trigonal Al₃In₃N₄P₂ (P3m1), neutral antisite In on the Al sublattice (In_Al) (next to 3 N and 1 P), 36-atom cell, μ_i = μ_i(pure element); PBE+D3; E_f 0.85 eV
Ga4C3 (R-3m), neutral C interstitial, 28-atom cell, Ga-rich; DFT (PBE) (remark: doubtful); E_f 2.92 eV